Simulation summary

Within r²SCAN, an In atom (bonded to 5 O; to 6 O without the defect; 2.56 Å from the defect) at an O vacancy holding two H (charge 0; as two H on metals; the missing O was bonded to 3 In and 1 Ga; nearest metals Ga at 1.7 Å, In at 2.1 Å, In at 2.3 Å, In at 2.6 Å and Zn at 3.4 Å) in amorphous form of InGaZnO4 (remark: not checked against measurements; a learned potential made the glass; with the core hole its sign may differ) is found to have an initial-state In 1s binding-energy shift (relative to its element's mean in the defect-free film) of 0.66 eV and an initial-state In 1s binding-energy shift (relative to the same atom without the defect) of 0.24 eV.
The N_O–Va_O center in cubic MgO [No. 225] (charge state -1) was studied in r²SCAN (remark: leaves out electrons in basins with no nucleus), where its Bader charge of O (mean over 2 atoms 3.9 Å from the defect's centre) equals -1.69 e and its Bader charge of O (one atom 4.5 Å from the defect's centre) equals -1.69 e.
Re adatom on free-standing graphene with a hexavacancy (one six-membered ring missing) whose 6 rim atoms are replaced by O was studied in HSE06+rVV10 on r2SCAN+rVV10 geometries (remark: not checked against measurements; a lower state that displaces an atom of the sheet isn't counted), where its barrier to pass through the sheet from its deepest site equals 2.13 eV.
cyclo[C(CCH2)CHCHCHCH] on the Ni termination of δ-Ni2Si(100) (cell axes b < a < c) was studied in rev-vdW-DF2 (remark: this method missed its lab check), where its adsorption energy (negative if bound) equals -3.00 eV and its formation energy (against CH4(g) and H2(g)) equals 7.19 eV.
The removal of one surface atom as AlBr(g) on Al(111) surface carrying 10.9 adsorbed bromine atoms per nm², with no termination before adsorption (0.83 nm² slab cell) was studied in rev-vdW-DF2//r2SCAN+rVV10 (remark: not checked against measurements; a rebuilt layer, which a real surface needn't reach; an upper bound), where its removal energy (at the easiest site found, with any ligands taken from the surface) equals 1.73 eV.
the cleavage of the Si–O bond by H2O2 (O–O bond retained) in water for the Si(OH)2F-OSiH3 cluster model of SiO2 (3 additional explicit H₂O, etchant at 1 mol L⁻¹, associative reaction path) was studied in ωB97M-V/SMD//B3LYP-D4 (remark: this method missed its lab check; the change with temperature is unreliable), where its Gibbs energy barrier at 80 °C (largest rise from the reactants or any minimum reached first) equals 90.1 kJ/mol and its log10 of the Eyring rate per bond in s⁻¹ (80 °C, 1 mol/L of etchant) equals -0.5.
the reaction of the OH⁻ anion with SiH3–SnH3 (model compound for SiGeSn) that cleaves the Si–Sn linkage in water (3 additional explicit H₂O, etchant at 1 mol L⁻¹, associative reaction path) was studied in PBE0-D3(BJ)/SMD//B3LYP-D4 (remark: this method missed its lab check; a structure keeps a stray imaginary mode), where its Gibbs energy of the product complex relative to the separated reactants (25 °C) equals -43.6 kJ/mol.
Within r2SCAN+rVV10, a surface O atom (bonded to 3 Mo, and to S of the adsorbate; 0.2 Å above the adsorbate-free surface's top heavy atom) beside reacted SF6 (split into F3S (on O) and 3 × F (on Mo)) on Mo(110) surface with a 1/2 ML (2×1) oxygen overlayer in threefold sites (adsorption density 0.89 nm⁻²) (remark: other products may be lower) is found to have a shortest bond length O-Mo of 2.09 Å, a longest bond length O-Mo of 2.18 Å and a bond length O-S (to the adsorbate) of 1.90 Å.
the gas-phase dissociative electron attachment e⁻ + GaMe2(nBu) → GaMe2⁻ + nBu was studied in r2SCAN-D4//ωB97X-D3(BJ) (remark: not checked against measurements), where its thermochemical threshold energy at 0 K equals 1.92 eV.
Within PBEsol ΔSCF on HSE06 geometries, an Al atom (bonded to 4 O at 1.71 to 1.80 Å; 1.5 Å into the amorphous Al2O3 from the interface) in a stack of Al2O3 on InP(001) with In termination (remark: atoms' shifts narrowly missed their lab check; one small model of the interface; the frozen core made Al's shifts 12% off in test molecules) is found to have a core-level Al 2p binding-energy shift (relative to the mean line inside the amorphous Al2O3) of -0.56 eV, an initial-state part of the Al 2p shift (relative to the mean line inside the amorphous Al2O3) of -0.42 eV and a final-state (screening) part of the Al 2p shift (relative to the mean line inside the amorphous Al2O3) of -0.14 eV.
The 48 In atoms in non-crystalline In-Zn oxide of metal composition In:Zn = 2:1 (quenched sample no. 1, free of defects) was studied in LAK on r2SCAN geometries (remark: such values missed their lab check, which had only other elements; a learned potential made the glass), where its mean size of the quadrupole coupling C_Q of ¹¹⁵In (over all) equals 219 MHz, its mean size of the quadrupole coupling C_Q of ¹¹⁵In (over the 3 bonded to 4 O) equals 270 MHz, its mean size of the quadrupole coupling C_Q of ¹¹⁵In (over the 19 bonded to 5 O) equals 243 MHz and its mean size of the quadrupole coupling C_Q of ¹¹⁵In (over the 26 bonded to 6 O) equals 196 MHz.
an adlayer of CH3O on Si-terminated C54-TiSi2(111) (1.36 nm² cell) was studied in rev-vdW-DF2 (remark: not checked against measurements; the surface itself rearranges; may be far too high, as forms that rebuild the surface were set aside), where its mean formation energy per adsorbate (11.7 per nm², against CH4(g), H2O(g) and H2(g)) equals 0.38 eV.
Within r²SCAN, an O atom (bonded to 2 In and 1 Ga; 2.89 Å from the defect) at an O vacancy holding one H (charge +1; as H on metal; the missing O was bonded to 3 In; nearest metals In at 2.0 Å, In at 2.2 Å, In at 2.5 Å, Ga at 3.4 Å and In at 3.4 Å) in non-crystalline In-Ga oxide of metal composition In:Ga = 1:1 (remark: such values missed their lab check; a learned potential made the glass) is found to have a quadrupole coupling C_Q of ¹⁷O of 4.47 MHz and a field-gradient asymmetry η of 0.59.
TiBr4 adsorbed on amorphous SiO2 with 4.1 OH per nm² (1.45 nm² cell) was studied in r2SCAN+rVV10 (remark: one patch of a glass that a learned potential made; the reference surface relaxed to a lower form; the slab has a lower form), where its shortest distance from the molecule's Ti to the surface's O equals 2.20 Å, its elongation of the molecule's most stretched Ti-Br bond on adsorption equals 5 % and its net Bader charge of the adsorbed molecule equals 0.00 e.
One Kr atom in amorphous AlN network (min.-energy site, 1 cell, d(center–nearest atom) = 2.15 Å in pristine glass, min. contact d(Kr···N) = 2.49 Å) was studied in r2SCAN+rVV10 (remark: not checked against measurements; a learned potential made the glass), where its solution energy (from the free gas, negative if bound) equals 4.76 eV and its zero-point correction to the solution energy equals 0.03 eV.
Within B2GP-PLYP-D3(BJ)//ωB97X-D3(BJ), the vapor-phase dissociation of [LiCl]2 to two LiCl molecules (remark: not checked against measurements) is found to have a bond dissociation energy at 0 K of 2.22 eV.